{"compound": "In4AsPSb2", "space_group": "I-4", "method": "r2SCAN", "lowest ω_opt(Γ) (< 0 if imaginary) [cm-1]": 48.32}